Calculated properties

Calculations on InGa2P2As (I-4m2) with BEEF-vdW yield a lowest ω_opt(Γ) (< 0 if imaginary) of 75.42 cm^-1. With DFT (LDA), we obtain for monoclinic Ga4PN3 (#8) a mixing energy relative to GaN and GaP in the P63mc structure of 214.8 meV atom⁻¹. In experiments on BaMoO4 (I41/a), the formation enthalpy is -370 kcal/mol (298 K). With vdW-DF-C09, we obtain for scheelite-type barium molybdate (#88) a formation energy per atom of -2.9 eV atom⁻¹. In experiments on MnS (amorphous), the formation enthalpy is -51.1 kcal/mol (298 K, precipitated, pink). With DFT-PBEsol, we obtain for tetragonal manganese monosulfide (#119) a formation energy per atom of -0.6 eV atom⁻¹. With DFT (r2SCAN), we obtain for tetragonal Sr2LiNS (#123) a formation energy per atom of -1.3 eV atom⁻¹. With hybrid DFT (HSE06), we obtain for orthorhombic RuNiSrGe2 (#22) a mean density of states in a window of roughly ±0.4 eV centred on EF of 0.258 states/eV per atom. With PBEsol+SOC, we obtain for orthorhombic ordered CuSn0.5Si0.5O3 (#25) (+2.25% shear strain between [100] and [010]) (remark: not the ground state) a calculated electronic band gap of 0.0 eV. Calculations on monoclinic ordered Zr0.5Ti0.5Te2 (#10) (-1.2% biaxial strain in the (100) plane) with HSE06+D3(BJ) (remark: without LO-TO splitting) yield an ω_max(Γ) of 290 cm^-1.